compound  symmetry  case  method  remark  result
CaWMnP2  I-4m2, No. 119  uniaxial [100] strain of -2%  MVS  -  net moment 0.62 μB per atom
Hf5Ir4Co  P4/mmm, No. 123  -  DFT-PBEsol  not the ground state  density of states within about 0.2 eV of the Fermi level 0.740 states/eV per atom; spin polarisation near the Fermi level -2.24 %; largest spin moment on one atom 1.298 μB
Sc3Pd2In4  P-6, No. 174  -  DFT-HSE06  -  density of states within about 0.2 eV of the Fermi level 0.235 states/eV per atom
SrMnGa  P4/nmm, No. 129  -  DFT-r2SCAN  doubtful: it includes the strain energy of another functional's geometry  energy of formation -0.26 eV per atom
TiV2W  Immm, No. 71  -  HSE12s  -  volume 14.7 Å³ per atom
Ta3Nb3W4Mo4  Amm2  Amm2 order with 33% unlike pairs  SOGGA  doubtful: it includes the strain energy of another functional's geometry  energy relative to the Cmmm order -0.553 meV/atom
Cu4AlGa  Pmmm, No. 47  -  DFT-r2SCAN  -  density of states within about 0.4 eV of the Fermi level 0.227 states/eV per atom
Sc4SbTe4  C2/m, No. 12  uniaxial [001] strain of +2%  DFT-r2SCAN  -  longest distance from Te to its first shell of neighbours 2.983 Å; mean transverse strain -0.472 %